Calculated properties

Compound	Space group	System	Theory	Remark	Result
copper	Fm3̄m	Ru-Ti complex formed by replacing two Cu atoms with one Ru and one Ti, 4.40 Å pair in a 108-site cell, parent sites 4.37 Å apart, 2 host atoms common to both first shells	PBEsol on rescaled r2SCAN geometries	the same calculation in r2SCAN missed its lab check on indium's pairs in Cu and Ag; the interaction reaches far, so further shells and periodic images may matter	binding energy (positive for attraction) 0.093 eV
Y single atom + V_Se(top) + V_Se(bottom), nearest pair, in free-standing 1T-HfSe₂ monolayer	-	-	RPBE on r2SCAN+rVV10 geometries	the same calculation in r2SCAN+rVV10 missed its lab check; the empty opening is metastable	depth of the deepest binding site below the free-atom energy (positive if bound) 3.85 eV; ΔE at the most stable site, relative to an adatom on the defect-free sheet -0.11 eV
Ru	P63/mmc	Ta-C pair (Ta on Ru's site and interstitial C), 96-site supercell	RPBE on rescaled r2SCAN geometries	not checked against measurements	maximum binding energy among the configurations examined (attraction positive) 0.218 eV
Re single atom + V_S(top) + V_S(bottom), nearest pair, in free-standing 1T-ZrS₂ monolayer	-	-	rev-vdW-DF2 on r2SCAN+rVV10 geometries	the same calculation in r2SCAN+rVV10 missed its lab check; includes a lasting relaxation of the sheet; the empty opening is metastable	depth of the deepest binding site below the free-atom energy (positive if bound) 5.72 eV; transition-state energy for penetration relative to the free atom -4.61 eV; ΔE at the most stable site, relative to an adatom on the defect-free sheet -0.93 eV; energy change from an adatom on the pristine sheet to the transition state for crossing the sheet 0.18 eV
molybdenum	Im3̄m	C-F pair, with C interstitial and F substituting off-center for Mo,, 108-site cell, pair separation 3.02 Å, 2 common host neighbours, C with 6 and F with 5 Mo neighbours	RPBE on rescaled r2SCAN geometries	not checked against measurements; may include binding to the vacancy beside F; the interaction reaches far, so further shells and periodic images may matter	binding energy (positive for attraction) 0.191 eV
single Ca atom on freestanding 1H-WS₂ monolayer with two adjacent S vacancies in the top S layer	-	-	HSE06+rVV10 on r2SCAN+rVV10 geometries	the same calculation in r2SCAN+rVV10 missed its lab check; at its deepest site the atom has taken the place of one S, which it pushed off	depth of the deepest binding site below the free-atom energy (positive if bound) 3.83 eV; ΔE at the most stable site, relative to an adatom on the defect-free sheet -2.87 eV
one Pb atom on free-standing monolayer 1T-TiS2 with one S vacancy in the upper face	-	-	RPBE on r2SCAN+rVV10 geometries	the same calculation in r2SCAN+rVV10 missed its lab check	depth of the deepest binding site below the free-atom energy (positive if bound) 2.53 eV; transition-state energy for penetration relative to the free atom 1.13 eV; ΔE at the most stable site, relative to an adatom on the defect-free sheet 0.23 eV; energy change from an adatom on the pristine sheet to the transition state for crossing the sheet 3.89 eV
one Zr atom on substrate-free monolayer 1H-WS₂ with an isolated O_S point defect in the top S sublayer	-	-	RPBE on r2SCAN+rVV10 geometries	the same calculation in r2SCAN+rVV10 missed its lab check; a lower state that displaces an atom of the sheet isn't counted	depth of the deepest binding site below the free-atom energy (positive if bound) 2.72 eV; ΔE at the most stable site, relative to an adatom on the defect-free sheet -0.96 eV
one F atom on suspended monolayer hexagonal BN with a hexavacancy of one ring	-	-	RPBE-D3(0) on r2SCAN+rVV10 geometries	barely checked against measurements	energy released on binding the free atom at its most stable site 5.39 eV; deepest-site energy with respect to half a F₂ molecule -4.41 eV; ΔE vs a pristine-sheet adatom (deepest site) -3.59 eV
Al	Fm-3m	Cu-N pair (Cu on Al's site and interstitial N), 108-site supercell, 3.38 Å apart, sharing 2 host neighbours, N beside 4 Al	RPBE on rescaled r2SCAN geometries	not checked against measurements; may not be converged with the k-mesh	binding energy (positive for attraction) 0.006 eV
cobalt	Fm3̄m	pair of substitutional copper (replacing cobalt) and interstitial oxygen atoms, 108-site cell, d_pair = 3.05 Å, 3 host neighbors in common, CN(O–Co) = 6	PBEsol on rescaled r2SCAN geometries	not checked against measurements	binding energy (positive for attraction) 0.066 eV
ruthenium aluminide	Pm3̄m	interstitial-interstitial C–N complex, CsCl type structure, 108-site supercell, 2.38 Å apart, sharing 1 host neighbour, C beside 2 Al and 4 Ru, N beside 2 Al and 2 Ru	RPBE on rescaled r2SCAN geometries	not checked against measurements	binding energy (positive for attraction) -0.813 eV
one Si atom on free-standing monolayer 1H-WS2 with two S vacancies, one in each face and as close as they can be	-	-	rev-vdW-DF2 on r2SCAN+rVV10 geometries	barely checked against measurements	energy released on binding the free atom at its most stable site 3.72 eV; ΔE vs a pristine-sheet adatom (deepest site) -2.37 eV
Au adatom on free-standing single-layer 1H-MoS₂ under 6% biaxial tensile strain, with one S vacancy in the top face and one in the bottom face as close as possible	-	-	r2SCAN+rVV10	this method missed its lab check	depth of the deepest binding site below the free-atom energy (positive if bound) 4.35 eV; transition-state energy for penetration relative to the free atom -4.25 eV; adsorption energy at the most stable site relative to bulk Au, negative if more stable than the bulk -0.53 eV; transition-state energy for passing through the sheet, relative to bulk Au -0.44 eV; ΔE at the most stable site, relative to an adatom on the defect-free sheet -3.24 eV; energy change from an adatom on the pristine sheet to the transition state for crossing the sheet -3.15 eV
one Na atom on free-standing pristine monolayer WSe₂ in the 1H phase, under 4% biaxial tension	-	-	RPBE on r2SCAN+rVV10 geometries	the same calculation in r2SCAN+rVV10 missed its lab check	depth of the deepest binding site below the free-atom energy (positive if bound) 0.74 eV; transition-state energy for penetration relative to the free atom 3.46 eV
one S atom on free-standing monolayer 1H-WS2 with one S vacancy in the upper face	-	-	r2SCAN+rVV10	barely checked against measurements	energy released on binding the free atom at its most stable site 6.14 eV; ΔE vs a pristine-sheet adatom (deepest site) -4.30 eV
single Cd atom on freestanding pristine monolayer 1T-SnS₂	-	-	HSE06+rVV10 on r2SCAN+rVV10 geometries	the same calculation in r2SCAN+rVV10 missed its lab check; may not be converged; a lower state that displaces an atom of the sheet isn't counted	depth of the deepest binding site below the free-atom energy (positive if bound) 0.25 eV
Nb single atom + V_Se(top) + V_Se(bottom), nearest pair, in free-standing 1T-PtSe₂ monolayer	-	-	rev-vdW-DF2 on r2SCAN+rVV10 geometries	the same calculation in r2SCAN+rVV10 missed its lab check; may not be converged; a lower state that displaces an atom of the sheet isn't counted	depth of the deepest binding site below the free-atom energy (positive if bound) 7.26 eV
NiAl	Pm-3m	Ru-O pair (Ru on Ni's site and O off-centre on a vacant Ni site), CsCl type structure, 108-site supercell, 3.37 Å apart, on lattice sites 4.05 Å apart, sharing 3 host neighbours, O beside 4 Al and 1 Ni	PBEsol on rescaled r2SCAN geometries	not checked against measurements; may include binding to the vacancy beside O	binding energy (positive for attraction) 0.087 eV
Mg single atom on pristine InSe monolayer, free-standing	-	-	RPBE on r2SCAN+rVV10 geometries	the same calculation in r2SCAN+rVV10 missed its lab check; may not be converged; a lower state that displaces an atom of the sheet isn't counted	depth of the deepest binding site below the free-atom energy (positive if bound) -0.02 eV
free-standing graphene with a divacancy and a single Br atom	-	-	rev-vdW-DF2 on r2SCAN+rVV10 geometries	barely checked against measurements	energy released on binding the free atom at its most stable site 1.16 eV; deepest-site energy with respect to half a Br₂ molecule 0.08 eV; ΔE vs a pristine-sheet adatom (deepest site) -0.30 eV
one Nb atom on free-standing monolayer 1H-MoS2 with Re in place of one Mo	-	-	r2SCAN+rVV10	this method missed its lab check; a lower state that displaces an atom of the sheet isn't counted	depth of the deepest binding site below the free-atom energy (positive if bound) 4.66 eV; adsorption energy at the most stable site relative to bulk Nb, negative if more stable than the bulk 2.10 eV; ΔE at the most stable site, relative to an adatom on the defect-free sheet -2.00 eV
Nb adatom on a free-standing 1H-MoSe₂ monolayer with two neighbouring V_Se2 column vacancies, top and bottom Se missing in each	-	-	RPBE on r2SCAN+rVV10 geometries	the same calculation in r2SCAN+rVV10 missed its lab check; at its deepest site the atom has taken the place of one Mo, which it pushed off	depth of the deepest binding site below the free-atom energy (positive if bound) 5.86 eV; ΔE at the most stable site, relative to an adatom on the defect-free sheet -4.16 eV
one Cl atom on free-standing monolayer 1H-MoS2 with O in place of one S of the upper face	-	-	rev-vdW-DF2 on r2SCAN+rVV10 geometries	barely checked against measurements	energy released on binding the free atom at its most stable site 0.99 eV; deepest-site energy with respect to half a Cl₂ molecule 0.42 eV; ΔE vs a pristine-sheet adatom (deepest site) 0.00 eV
nickel monosilicide	Pnma	Al–C complex, with Al substituting for Si and C sitting off-center in the Ni vacancy,, MnP prototype, 96 sites in the supercell, d = 2.02 Å, site distance 2.26 Å, common host neighbours: 1, 3 Si + 1 Ni around C	RPBE on rescaled r2SCAN geometries	not checked against measurements; may include binding to the vacancy beside C; the interaction reaches far, so further shells and periodic images may matter	binding energy (positive for attraction) 0.224 eV
one V atom on free-standing monolayer 1H-MoTe2 with two Te vacancies, one in each face and as close as they can be	-	-	r2SCAN+rVV10	this method missed its lab check	depth of the deepest binding site below the free-atom energy (positive if bound) 3.96 eV; transition-state energy for penetration relative to the free atom -3.18 eV; adsorption energy at the most stable site relative to bulk V, negative if more stable than the bulk 0.95 eV; transition-state energy for passing through the sheet, relative to bulk V 1.74 eV; ΔE at the most stable site, relative to an adatom on the defect-free sheet -2.11 eV; energy change from an adatom on the pristine sheet to the transition state for crossing the sheet -1.33 eV
Ir	Fm-3m	Cu-O pair (Cu on Ir's site and O off-centre on a vacant Ir site), 108-site supercell, 2.89 Å apart, on lattice sites 2.72 Å apart, sharing 1 host neighbour, O beside 3 Ir	PBEsol on rescaled r2SCAN geometries	the same calculation in r2SCAN missed its lab check on indium's pairs in Cu and Ag; may include binding to the vacancy beside O	binding energy (positive for attraction) 0.121 eV